Computed values

With DFT (PBEsol), we obtain for monoclinic ordered Mg4AuCu2Al0.5Ga0.5 (P2/m) (remark: doubtful: the k-mesh, or the interpolation on it, may be too coarse) a lattice constant a of 7.900 Å, a unit cell dimension b of 4.500 Å, a unit cell dimension c of 7.911 Å and an angle between the a and c axes of the conventional cell of 110.4 degrees.

Calculations on Si_Ga (site 2 of 6) in trigonal Ga6As5Sb (P3m1) (1 in every 18 substituted) with r2SCAN meta-GGA yield a lattice constant a of 4.086 Å, a unit cell dimension c of 19.79 Å, a ⟨d_NN⟩ (dopant site, 4-fold coordination) of 2.434 Å and a volumetric strain based on volume per atom of 0.546 %.

Calculations on Al_Pt (site 1 of 2) in a sheet of ordered Hf0.5Ti0.5PtSe4 (1 in every 4 substituted) with DFT (PBEsol) yield a lattice constant a of 6.142 Å, a unit cell dimension b of 7.031 Å, a separation of the outermost nuclei along the surface normal of 3.305 Å, a ⟨d_NN⟩ (dopant site, 6-fold coordination) of 2.553 Å and a per-atom area change ΔA/A_0 of -0.497 %.

Calculations on Ni substituting for Mn in CuMn4GaSe8 (I-4m2) (1 in 8) with DFT (PBEsol) (remark: doubtful) yield a lattice constant a of 7.279 Å, a unit cell dimension c of 10.34 Å, a ⟨d_NN⟩ (dopant site, 6-fold coordination) of 2.444 Å and a volumetric strain based on volume per atom of -1.652 %.